DFT results

- CsAgS (P63/mmc, no. 194): DFT-LDA (remark: without LO-TO splitting) highest phonon wavenumber at q = 0 (without LO–TO splitting) 224 cm^-1